Simulation summary

Crystal  Symmetry  System  Theory  Remark  Surface energy γ [J m-2]
Sc-Au-Ag compound Sc<sub>2</sub>Au<sub>3</sub>Ag  P4mm, tetragonal  (110) face, 7.4 Å film  PET-OMAD-S (machine-learned potential)  -  1.15
TaO<sub>2</sub> (tantalum dioxide)  P2<sub>1</sub>/c, monoclinic  (010) face, 7.2 Å film  r²SCAN+D3(BJ)-ATM  -  1.48
Au-Ag-In compound AuAg<sub>3</sub>In  R3m, rhombohedral  (11-20) face, 5.9 Å film  LDA  doubtful: it includes the strain energy of another functional's geometry  1.21
Ca3Mg2Ga  Cmmm  (100) surface, 8.0 Å film  r²SCAN+SOC  doubtful: it includes the strain energy of another functional's geometry  0.67
NiSnSb<sub>2</sub> (nickel tin antimonide)  P3m1, trigonal  (11-20) face, 4.1 Å film  r2SCAN  doubtful: it includes the strain energy of another functional's geometry  0.41
HfTi2O  Cmmm  (100) surface, 4.6 Å film  r2SCAN  -  1.96
NbCoAl  Pnma  (100) surface, 6.0 Å film  r²SCAN+rVV10  -  2.80
NaBC  P6<sub>3</sub>/mmc, hexagonal  (11-20) face, 7.0 Å film  HSE06  -  1.49
Y-Pd-In compound Y<sub>5</sub>Pd<sub>4</sub>In  P4/mmm, tetragonal  (110) face, 7.4 Å film  r²SCAN+SOC  doubtful: it includes the strain energy of another functional's geometry  1.10
GaAl2PSb2  Imm2  (100) surface, 6.3 Å film  vdW-DF2  doubtful: it includes the strain energy of another functional's geometry  0.57
MoGeO2  R-3m  (11-20) surface, 5.6 Å film  r²SCAN+rVV10  -  1.20
Ta<sub>2</sub>Nb<sub>2</sub>CrN<sub>5</sub> (tantalum niobium chromium nitride)  I4mm, tetragonal  (110) face, 8.6 Å film  r²SCAN+rVV10  not the ground state; doubtful: it includes the strain energy of another functional's geometry  1.77
Cu<sub>2</sub>GeS<sub>2</sub>Se  Imm2, orthorhombic  (010) face, 11.2 Å film  SevenNet-0 (machine-learned potential)  -  0.27
Sr<sub>2</sub>ZnPAs  P2<sub>1</sub>/m, monoclinic  (100) face, 21.1 Å film  r²SCAN+rVV10  -  0.53
Fr<sub>2</sub>HgF<sub>2</sub>Cl<sub>2</sub>  I4/mmm, tetragonal  (001) face, 8.0 Å film  r²SCAN+D3(BJ)-ATM  -  0.11
MgSc2N  P63/mmc  (10-10) surface, 13.9 Å film  HSE06  doubtful: it includes the strain energy of another functional's geometry  1.42
Sr-Mg-Zn compound Sr<sub>4</sub>Mg<sub>3</sub>Zn<sub>2</sub>  C2/m, monoclinic  (110) face, 12.8 Å film  PET-OMat-S (machine-learned potential)  -  0.54
La<sub>3</sub>Ga<sub>2</sub>Ge<sub>4</sub> (lanthanum gallium germanide)  C2/m, monoclinic  (110) face, 12.0 Å film  r²SCAN+SOC  doubtful: it includes the strain energy of another functional's geometry  0.76
NiAl6  R-3  (10-11) surface, 13.8 Å film  r2SCAN  -  1.09
ordered Ca<sub>2</sub>NCl<sub>0.5</sub>I<sub>0.5</sub>  R-3m, rhombohedral  (11-20) face, 7.4 Å film  r2SCAN  -  0.78
Ir-Co-Ag compound IrCo<sub>2</sub>Ag  R-3m, rhombohedral  (11-20) face, 6.6 Å film  PBEsol  -  2.17
SrPtO<sub>3</sub> (strontium platinum oxide)  R-3, rhombohedral  (11-20) face, 5.5 Å film  HSEsol+SOC  doubtful: it includes the strain energy of another functional's geometry  1.23
BaLaAl<sub>2</sub>Ge<sub>2</sub> (barium lanthanum aluminum germanide)  P-3m1, trigonal  (11-20) face, 8.6 Å film  MS-PBEl  doubtful: it includes the strain energy of another functional's geometry  0.78
Mg4PdBi  C2/c  (001) surface, 5.3 Å film  TM  doubtful: it includes the strain energy of another functional's geometry  0.89
V-Rh compound V<sub>4</sub>Rh  C2/m, monoclinic  (010) face, 4.1 Å film  r²SCAN+SOC  doubtful: it includes the strain energy of another functional's geometry  2.72
Sr-Mg-Zn-In compound SrMg<sub>2</sub>Zn<sub>2</sub>In<sub>2</sub>  R-3m, rhombohedral  (11-20) face, 6.9 Å film  GAM  doubtful: it includes the strain energy of another functional's geometry  0.38
TlCdBr3  Pnma  (001) surface, 7.6 Å film  r²SCAN+SOC  doubtful: it includes the strain energy of another functional's geometry  0.11
Sc6BiO12  R-3  (10-11) surface, 11.9 Å film  SG4  doubtful: it includes the strain energy of another functional's geometry  1.22
Y-Al compound Y<sub>8</sub>Al  I4/mmm, tetragonal  (101) face, 8.7 Å film  AM05  doubtful: it includes the strain energy of another functional's geometry  1.26
Hf-W-Ga compound Hf<sub>2</sub>WGa<sub>2</sub>  P4/mbm, tetragonal  (100) face, 6.9 Å film  LDA  doubtful: it includes the strain energy of another functional's geometry  2.63
layered perovskite Sr2RuO4  I4/mmm  (100) surface, 7.7 Å film  HSE06  doubtful: it includes the strain energy of another functional's geometry  1.05
Mg-Pt compound Mg<sub>4</sub>Pt<sub>3</sub>  R-3m, rhombohedral  (0001) face, 21.2 Å film  HSE06  doubtful: it includes the strain energy of another functional's geometry  0.93